Compound; Symmetry; Case; Theory; Remark; Result
rh-indium(III) oxide; -; under biaxial strain of +1% in the (11-20) plane; PBE+D3(BJ); -; "energy relative to the unstrained cell 1.792 meV/atom; mean in-plane stress, positive in tension 2.140 GPa"
magnesiochromite (magnesium chromite); -; uniaxially strained by -2.4% along [111]; rigid-ion Morse (force field); not the ground state; "energy relative to the unstrained cell 4.442 meV/atom; uniaxial stress, positive in tension -5.511 GPa"
InCu2ScO4; C2/m, monoclinic; under biaxial strain of -1.5% in the (001) plane; MACE-MPA-0 (machine-learned potential); -; "energy relative to the unstrained cell 4.136 meV/atom; mean in-plane stress, positive in tension -3.199 GPa"
Ge3Si; R3m, rhombohedral; under biaxial strain of -3% in the (10-10) plane; GGA-PBEsol; -; "energy relative to the unstrained cell 21.10 meV/atom; mean in-plane stress, positive in tension -5.240 GPa"
ZrCl3; P63/mcm; -1.2% biaxial strain in the (10-10) plane; LDA; -; "energy relative to the unstrained cell 1.376 meV/atom; mean in-plane stress, positive in tension -0.981 GPa"
SnZn4SiO8; F-43m, cubic; +1.2% [110]/[001] shear strain; r²SCAN; -; "energy relative to the unstrained cell 0.347 meV/atom; shear stress 0.868 GPa"
BiSbSe2I2; Pmn21, orthorhombic; under biaxial strain of -1.5% in the (010) plane; PBE+D3(BJ); -; "energy relative to the unstrained cell 2.372 meV/atom; mean in-plane stress, positive in tension -0.831 GPa"
Bi2TeSe; P3m1, trigonal; under biaxial strain of -1% in the (0001) plane; GFN1-xTB (tight binding); -; "energy relative to the unstrained cell 1.094 meV/atom; mean in-plane stress, positive in tension -0.599 GPa"
IrRu4W; Amm2, orthorhombic; uniaxially strained by -1.2% along [100]; PET-OMat-S (machine-learned potential); -; "energy relative to the unstrained cell 3.128 meV/atom; uniaxial stress, positive in tension -5.855 GPa"
rutile-type ZrO2; P42/mnm; +0.5% biaxial strain in the (001) plane; MACE-MPA-0+D3(BJ) (machine-learned potential); -; "energy relative to the unstrained cell 0.636 meV/atom; mean in-plane stress, positive in tension 1.545 GPa"
Ga3InSeS3; P3m1, trigonal; under biaxial strain of +0.8% in the (0001) plane; LDA; -; "energy relative to the unstrained cell 1.081 meV/atom; mean in-plane stress, positive in tension 0.987 GPa"
Zn2SSe; P3m1, trigonal; under biaxial strain of +1.2% in the (0001) plane; LDA; -; "energy relative to the unstrained cell 2.793 meV/atom; mean in-plane stress, positive in tension 1.806 GPa"
Zr3HfN4; R-3m, rhombohedral; uniaxially strained by -2.25% along [0001]; GGA-PBEsol; doubtful; energy relative to the unstrained cell 6.508 meV/atom
Ca2KRbF6; Fm-3m, cubic; uniaxially strained by +1% along [001]; GGA-PBE; -; "energy relative to the unstrained cell 0.699 meV/atom; uniaxial stress, positive in tension 0.927 GPa"
PdPtSi2; Pmn21, orthorhombic; uniaxially strained by -3% along [100]; PET-MAD-S 1.6 (machine-learned potential); -; "energy relative to the unstrained cell 4.988 meV/atom; uniaxial stress, positive in tension -3.498 GPa"
villiaumite (sodium fluoride); -; +4.5% [001]/[110] shear strain; GGA-PBE; -; "energy relative to the unstrained cell 2.194 meV/atom; shear stress 1.189 GPa"
Ag2CuSn; Pmm2; +2% biaxial strain in the (010) plane; GGA-PBE; doubtful; energy relative to the unstrained cell 4.847 meV/atom
SnMnCaO4; Imma, orthorhombic; uniaxially strained by +3% along [100]; rigid-ion Morse (force field); -; "energy relative to the unstrained cell 6.021 meV/atom; uniaxial stress, positive in tension 4.574 GPa"
VTaO5; P21/m, monoclinic; +2.4% [100]/[010] shear strain; PET-OMAD-S+D3(BJ) (machine-learned potential); doubtful: the cells may differ in a second way, such as a distortion that only some of them made, so their differences needn't come from the stated change; "energy relative to the unstrained cell 1.226 meV/atom; shear stress 1.513 GPa"
Al2PAs; R3m, rhombohedral; +3.6% [0001]/[1-100] shear strain; GGA-PBEsol; -; "energy relative to the unstrained cell 3.187 meV/atom; shear stress 1.298 GPa"
Bi5SbSe6; P3m1; +6.75% shear strain between [1-100] and [0001]; PBE+D3(BJ); -; "energy relative to the unstrained cell 14.61 meV/atom; shear stress 2.452 GPa"
In2PAs; I-42d, tetragonal; uniaxially strained by +1.5% along [001]; GGA-PBE; -; "energy relative to the unstrained cell 0.884 meV/atom; uniaxial stress, positive in tension 0.754 GPa"
AlGa3N4; R-3m, rhombohedral; under biaxial strain of +0.75% in the (0001) plane; GGA-PBE; -; "energy relative to the unstrained cell 1.505 meV/atom; mean in-plane stress, positive in tension 4.164 GPa"
SnPb; R-3m, rhombohedral; under biaxial strain of +3% in the (10-10) plane; MACE-MPA-0 (machine-learned potential); -; "energy relative to the unstrained cell 7.168 meV/atom; mean in-plane stress, positive in tension 1.266 GPa"